Simulation summary

α-Si3N4, chromium at the silicon position, Wyckoff position 6c at (0.08, 0.51, 0), growth conditions giving the defect its lowest formation energy | r2SCAN with HSE06 band edges | formation energy with Fermi level in mid gap: 1.66 eV
ordered MgSn0.5Ge0.5N2 [Pmn21, no. 31], carbon at the nitrogen position, 4b position, fractional coordinates 0.23, 0.82, 0.11, equilibrated with the material's decomposition products | r2SCAN with HSE06 band edges (remark: further charges may be stable) | formation energy with Fermi level in mid gap: 4.21 eV
ordered RbZnAs0.5P0.5 [P-6m2, no. 187], lithium at the zinc position, 1c (1/3, 2/3, 0), at the chemical potentials most favorable to the defect | r2SCAN+rVV10 with HSE06 band edges | formation energy with Fermi level in mid gap: 0.32 eV
La3InO6 [Cmc21, no. 36], zirconium at the lanthanum position, Wyckoff site 8b, x = 0.2, y = 0.39, z = 0.04, growth conditions minimizing the defect formation energy | r2SCAN with HSE06 band edges (remark: further charges may be stable) | formation energy with Fermi level in mid gap: 0.44 eV
Cd3(AsO4)2 [P21/c, no. 14], oxygen vacancy, lattice site 4e (0.12, 0.56, 0.11), growth environment where the defect forms most readily | r2SCAN with HSE06 band edges (remark: further charges may be stable) | formation energy with Fermi level in mid gap: -0.33 eV
Ca(OH)Cl [P63mc, no. 186], chlorine vacancy, in the growth regime where the defect forms most readily | r2SCAN with HSE06 band edges (remark: further charges may be stable) | formation energy with Fermi level in mid gap: 0.96 eV
InGeSe [R-3m, no. 166], sulfur at the selenium position, in the growth regime where the defect forms most readily | r2SCAN+rVV10 with HSE06 band edges | formation energy with Fermi level in mid gap: 0.07 eV
Ba2MgAs2 [Cmc21, no. 36], arsenic vacancy, 4a (0, 0.44, 0.8), allowed μ_i giving the lowest defect ΔH_f | r2SCAN+rVV10 with HSE06 band edges | formation energy with Fermi level in mid gap: 0.67 eV
Y2S3 [Pnma, no. 62], lanthanum at the yttrium position, Wyckoff position 4c at (0.19, 0.25, 0.5), growth conditions giving the defect its lowest formation energy | r2SCAN with HSE06 band edges (remark: further charges may be stable) | formation energy with Fermi level in mid gap: 0.39 eV
Cu2BeSiSe4 [I-42m, no. 121], beryllium-on-silicon antisite, in the growth regime where the defect forms most readily | r2SCAN with HSE06 band edges (remark: further charges may be stable) | formation energy with Fermi level in mid gap: 0.38 eV
orthorhombic ZnSiN2 [Pna21], Zn vacancy, in the growth that favours it most | r2SCAN with HSE06 band edges (remark: further charges may be stable) | formation energy with Fermi level in mid gap: 3.17 eV
Sb2O3 [Pccn], interstitial O, in the growth that favours it most | r2SCAN with HSE06 band edges (remark: further charges may be stable) | formation energy with Fermi level in mid gap: 1.17 eV